Computed values

## pristine Ru(0001), reaction [C5H6O2]H* + Ru(dmpd)2 → [C5H6O2]Ru(dmpd)* + Hdmpd (Ru(dmpd)2 = bis(2,4-dimethylpentadienyl)ruthenium) at a full inhibitor layer of acetylacetone (enol) (bound by Hacac → C5H7O2* + ½ H2; 2.5 per nm²), less one molecule per cell,, 1.57 nm² cell
optB88-vdW//r2SCAN+rVV10 results
remark: not checked against measurements
final-state energy with products adsorbed, relative to reactants at infinite separation: -0.22 eV
reaction energy between isolated reactants and isolated products: -0.17 eV

## elementary step CHCCHCH(C)O* + * → CHCCH* + CCHO* on Mo(111)
RPBE//rev-vdW-DF2 results
remark: not checked against measurements
reaction energy for separately adsorbed reactants and products: -0.76 eV